Compound & Symmetry & Theory & Magnetization M [μB per atom] \\
\hline
hexagonal LiCaNi3In & #186 & PBE & 0.0 \\
orthorhombic LaIrSi2 & #63 & PBE & 0.0 \\
cubic RaPt & #225 & r2SCAN & 0.0 \\
PbSbO2Br & Cmcm & r2SCANh & 0.0 \\